First-principles data

compound	space group	functional	result	experiment
HfCrBaO6	P-1	DFT (r2SCAN)	density 6.08 g/cm³; energy above competing phases 63 meV/atom; cohesive energy 6.14 eV/atom	-
Ta3N4	I-43d	DFT (r2SCAN)	density 10.02 g/cm³; cohesive energy 7.00 eV/atom; states at Fermi level 0.674 per eV per atom	-
Ir3O5	Pmmm	DFT (r2SCAN)	density 9.98 g/cm³; energy above competing phases 405 meV/atom; cohesive energy 4.93 eV/atom; states at Fermi level 0.62 per eV per atom	-
Mg3YAsP2	P2_1/m	r²SCAN+rVV10	density 3.40 g/cm³; energy above competing phases 33 meV/atom; cohesive energy 3.92 eV/atom; states at Fermi level 0.02 per eV per atom	-
Rh4MnW3	Pmm2	DFT (r2SCAN)	density 14.61 g/cm³; energy above competing phases 82 meV/atom; cohesive energy 6.28 eV/atom; states at Fermi level 0.49 per eV per atom	-
Sc2SbTe5	C2/m	r²SCAN+rVV10	density 5.63 g/cm³; energy above competing phases 19 meV/atom; cohesive energy 3.89 eV/atom	-
FeZnO2	Cm	r²SCAN+U	density 5.25 g/cm³	-
NiCoMnO6H	Pmn2_1	DFT (r2SCAN)	density 5.57 g/cm³; energy above competing phases 44 meV/atom; cohesive energy 4.53 eV/atom	-
orthorhombic PbSrO3	-	DFT (r2SCAN)	density 7.70 g/cm³; energy above competing phases -21 meV/atom; cohesive energy 4.53 eV/atom	density 7.79 g/cm³ (orthorhombic distorted perovskite)
Cu2CoGeAs3	Pc	r²SCAN+rVV10	density 7.52 g/cm³; energy above competing phases 185 meV/atom; cohesive energy 3.77 eV/atom; states at Fermi level 0.22 per eV per atom	-
SrV3Si2	P2/m	DFT (r2SCAN)	density 4.50 g/cm³; energy above competing phases 99 meV/atom; cohesive energy 4.65 eV/atom; states at Fermi level 0.67 per eV per atom	-
CaMg5Bi3	P312	DFT (r2SCAN)	density 5.05 g/cm³; energy above competing phases 41 meV/atom; cohesive energy 2.38 eV/atom; states at Fermi level 0.15 per eV per atom	-
Ca6TcO8	Fm-3m	DFT (r2SCAN)	density 3.67 g/cm³; energy above competing phases 4 meV/atom; cohesive energy 5.72 eV/atom	-
CrMoTi2	Pmma	DFT (r2SCAN)	density 6.44 g/cm³; energy above competing phases 48 meV/atom; cohesive energy 4.64 eV/atom; states at Fermi level 0.89 per eV per atom	-
Fe3O4	P21/m	r²SCAN+U	density 5.02 g/cm³	Fe3O4 (magnetite, Fd-3m): density 5.2 g/cm³ (synthetic)
Ca2Mg7TcC10N20	P-3m1	DFT (r2SCAN)	density 2.71 g/cm³; energy above competing phases 84 meV/atom; cohesive energy 5.51 eV/atom; states at Fermi level 0.03 per eV per atom	-